Calculations on the reaction Rh(MeCp)(chd)* + H* → Rh(chd)* + MeCpH* on Rh(100) (MeCpH: 1-methylcyclopentadiene, chd: 1,3-cyclohexadiene) with harmonic transition-state theory on r2SCAN+rVV10//rev-vdW-DF2 (remark: the same calculation in rev-vdW-DF2 missed its lab check on barriers; the path may rise further; only an estimate, as no saddle converged) yield a lg(k$_{rev}$/s⁻¹) at 300 °C, site-normalised, unit coverages of -7.7.

Calculations on the splitting of surface-bound H$_{2}$O$_{2}$ into 2 surface-bound OH fragments on the (110) face of molybdenum already carrying 2.7 CH$_{2}$CHCH$_{2}$ per square nanometer (1.12 nm² cell) with harmonic transition-state theory on optB88-vdW//rev-vdW-DF2 (remark: the same calculation in rev-vdW-DF2 missed its lab check on clean surfaces' barriers; no saddle, as the path falls straight to the products; may be too fast, as any rise to the separated fragments isn't counted; a reactant or product has no intact minimum) yield a lg(k$_{rev}$/s⁻¹) at 300 °C, site-normalised, unit coverages of -30.7.

With harmonic transition-state theory on r2SCAN+rVV10//rev-vdW-DF2, we obtain for the reaction RuCp2* + O* → Ru(cyclo[CCHCHCHCH])(Cp)* + OH* on Ru(0001) (remark: the same calculation in rev-vdW-DF2 missed its lab check on barriers; an adsorbate's ring lies on the surface, and has nearly left its metal) a lg(k$_{rev}$/s⁻¹) at 300 °C, site-normalised, unit coverages of -10.5.

With harmonic transition-state theory on RPBE//rev-vdW-DF2, we obtain for the reaction Ir(MeCp)(cod)* + O* → Ir(cyclo[C(CH2)CHCHCHCH])(cod)* + OH* on Ir(100) (cod: 1,5-cyclooctadiene) (remark: an adsorbate's ring lies on the surface, and has nearly left its metal) a lg(k$_{rev}$/s⁻¹) at 300 °C, site-normalised, unit coverages of -7.6.